r2SCAN meta-GGA run on tetragonal Ta4NiSi (tantalum nickel silicide) (No. 124) finished: optical dielectric constant (real part, 633 nm) = 5.8, imaginary permittivity ε″ at 633 nm = 26